Computed values

We ran PET-OMat-S (machine-learned potential) on Au1 Bi1 (P63/mmc, No. 194) and found that its bulk modulus is 72 GPa.

When N1 O1 Sb1 (I212121, No. 24) is calculated with DFT-r2SCAN, the bulk modulus is 24 GPa.